DFT results

Crystal, Case, Theory, Length of the new N-Al bond in the product [Å], Length of the new H-N bond in the product [Å]
pristine AlN(10-10), "reaction N2H4(g) → N2H3* + H* (dissociative adsorption; N2H3 goes to the Al atom and H to the N atom) at two top atoms that face each other across a trough (bare Al and bare N), in-plane supercell area of 1.23 nm²", r2SCAN+rVV10, 1.90, 1.03